Calculated properties

PBEsol run on Sr₂NI (112̄0) surface (R3̄m), 7.9 Å film finished: ionization potential = 2.90 eV
r²SCAN run on MgI₂, freestanding sheet finished: lattice constant a = 4.186 Å, height between the outermost atoms = 3.331 Å